Computed values

[r²SCAN+rVV10] bcc Na (110)/orthorhombic Nb₃B₄ (101) junction, lattice match 3: work of separation = 1.51 J/m2, shortest interatomic distance across the interface = 2.70 Å, ΔΦ (Na relative to Nb₃B₄) = -1.71 eV
[r²SCAN+rVV10 with HSE06 band edges] P-43m Cu3VS4(100) on Cmc21 SrBi2Ta2O9(100): VBO (Cu₃VS₄ − SrBi₂Ta₂O₉) = 1.67 eV, CBO (Cu₃VS₄ − SrBi₂Ta₂O₉) = -0.0626 eV